First-principles data

Formula, Symmetry, Theory, "ε″ (interband, 3 eV)", "ε″ (interband, 5 eV)"
tetragonal gadolinium disilicide, I4₁/amd, r²SCAN, 13, 9.9